First-principles data

At the a test of r2SCAN+U's magnetic order (no splitting calculated) level, NiFeO2(OH)2 [Cc] (remark: not an altermagnet) shows a mean AM spin splitting at the HSE06 level of 0.000 eV.
At the r2SCAN+U level, NaV$_{4}$O$_{8}$ [P-1, #2] shows a V/N of 11.2 Å³ per atom.